First-principles data

Compound; Symmetry; Functional; Result
Zn2Si2As3P; C2; r²SCAN; "D_calc 4.42 g/cm³; formation energy ΔEcp relative to the most competing phases 3 meV atom⁻¹"
Al3Ru2Ni; Cmmm; r²SCAN; "D_calc 7.40 g/cm³; formation energy ΔEcp relative to the most competing phases -16 meV atom⁻¹; cohesive energy of the solid 5.45 eV per atom; N(EF) 0.22 per eV per atom"